DFT results

CaRhSn$_{2}$ (No. 63) (r2SCAN-relaxed structure, a < c < b) was studied in r²SCAN + Boltzmann transport with a constant mean free path (remark: this method missed its lab check; a component's sign depends on the scattering that is assumed), where its ordinary Hall coefficient R$_{0}$ at 295 K in a weak field parallel to a (negative for electron-like carriers) equals -1.16 ×10⁻¹⁰ m³/C, its initial slope dρ_H/dB of the ordinary Hall resistivity for B ∥ b at 295 K (negative if electron-like) equals 6.32 ×10⁻¹⁰ m³/C, its low-field ordinary R$_{H}$ (295 K, H ∥ c) equals 2.53 ×10⁻¹⁰ m³/C and its directionally averaged low-field Hall coefficient R$_{0}$ at T = 295 K equals 2.56 ×10⁻¹⁰ m³/C.

the aqueous cleavage of the Si-O bond of SiF3-OSi(OH)3 (a cluster model of SiO2) by OH⁻ with N(CH3)4⁺ (3 further explicit waters, etchant at 1 mol/L, its parts already together, associative path) was studied in ωB97M-V/SMD//B3LYP-D4 (remark: this method missed its lab check), where its free energy of adduct intermediate IM3 with respect to the isolated reactants at 25 °C equals -43.6 kJ/mol and its Gibbs free energy change from the separated reactants to the product complex at 25 °C equals -90.5 kJ/mol.

Ge$_{2}$LiSr (No. 62) (at the r2SCAN equilibrium geometry, lattice constants ordered b < a < c) was studied in LAK + Boltzmann transport with a constant mean free path (remark: not checked against measurements), where its transverse ordinary magnetoresistance Δρ/ρ$_{0}$ (three-axis mean, B × mean free path = 100 T·nm) equals 0.71 %, its transverse ordinary magnetoresistance Δρ/ρ$_{0}$ (three-axis mean, B × mean free path = 1000 T·nm) equals 36 %, its longitudinal orbital magnetoresistance Δρ/ρ at Bℓ = 100 T nm, averaged over three axes equals 0.44 % and its longitudinal orbital magnetoresistance Δρ/ρ at Bℓ = 1000 T nm, averaged over three axes equals 14 %.

Within B2GP-PLYP-D3(BJ)//ωB97X-D3(BJ), the gas-phase dissociative ionization e⁻ + Ge(OH)(OiPr) → Ge(OiPr)⁺ + OH + 2 e⁻ (remark: not checked against measurements) is found to have an E$_{th}$ (thermochemical, 0 K) of 10.71 eV.

a slab model of the orthorhombic Pca21 HfO$_{2}$ (111) surface (free-standing, 3 cation layers) (polar axis ∥ c, H$_{2}$O adsorbed on both sides (4 per side per 45 Å² cell), the positive side losing 1 H⁺ per cell to the negative side) was studied in one-shot HSE06 on r²SCAN+rVV10 orbitals and geometries (remark: not checked against measurements; the lowest empty level may be a vacuum state; some molecules are loosely bound and turn easily; sensitive to the arrangement of H; the k-mesh can miss a band edge), where its EA of the positively polarized surface equals 1.42 eV, its E$_{ea}$ (negatively polarised face) equals 0.54 eV and its theoretical band gap (counting any surface states) equals 5.53 eV.

the reaction Ni(iPr-amd)2* + H* → Ni(iPr-amd)* + HiPr-amd* on Ni-terminated δ-Ni2Si(100) (axes b < a < c) (HiPr-amd: N,N'-diisopropylacetamidine, iPr-amd: N,N'-diisopropylacetamidinate) was studied in optB88-vdW//rev-vdW-DF2 (remark: this method puts whole depositions too far uphill), where its reaction energy at infinite separation of the adsorbed species equals -1.70 eV.

Within ωB97M-V//PBE0-D3(BJ), the gas-phase reaction ZnMe(NMe2) → ZnHMe + MeN=CH2 (remark: not checked against measurements) is found to have a one-step enthalpic barrier at 298 K of 176.7 kJ/mol, a one-step free-energy barrier, ΔG‡, at T = 298 K and p = 1 bar of 176 kJ/mol, a one-step free-energy barrier, ΔG‡, at T = 500 K and p = 1 bar of 175 kJ/mol and a one-step free-energy barrier, ΔG‡, at T = 700 K and p = 1 bar of 175 kJ/mol.

Within HSE06, near-interfacial V_O defect with one N atom added, a-Al$_{2}$O$_{3}$ on a-InGaZn$_{4}$O$_{7}$ (0.2 Å into the a-Al$_{2}$O$_{3}$ from interface 1) (remark: one site in one model) is found to have a net magnetic moment (spin only) in charge state -1 of 0.00 μB, a distance from the N atom to its nearest bonded neighbor, Ga, in the -1 charge state of 1.859 Å and an IAO charge on the nitrogen atom (q = -1) of -1.32 e.